First-principles data

At the GGA-PBEsol level, Cl diffusion along the coincidence interface of Cu(111) with Ta-terminated rock-salt TaN(111) (matched at 13:9 surface cells, rotated by 13.9°, TaN strained by -2.3% and -2.3%) (remark: the same calculation in r2SCAN missed its lab check; an idealized interface) shows a migration energy of the Cl–vacancy pair on Cu sites along [$\bar{1}$01] of 2.06 eV and a migration energy of the Cl–vacancy pair on Cu sites along [1$\bar{2}$1] of 2.06 eV.